Calculations on substitutional Mg on the In site in InCrO2 (R-3m) (1-in-7 replacement) with r2SCAN yield a DOS within ~0.4 eV of EF of 0.239 states/eV per atom, an electron spin polarization in an energy window around EF of 84.09 %, a net μ_spin per cell of 20.47 μ_B and a maximum local spin moment of 2.838 μ_B.
Calculations on a neutral N vacancy (next to 1 Al and 3 Nb) in Nb3AlC2N2 (P3m1) (32-atom simulation cell) with HSE06 yield a DOS within ~0.4 eV of EF of 0.295 states/eV per atom.
With PBEsol, we obtain for substitutional In on the Au site in CaAuZn3 (C2/c) (1-in-6 replacement) a DOS within ~0.4 eV of EF of 0.442 states/eV per atom.
With r2SCAN+SOC, we obtain for ZrNbPd12Sb2 (I4/mmm) a DOS within ~0.4 eV of EF of 0.462 states/eV per atom.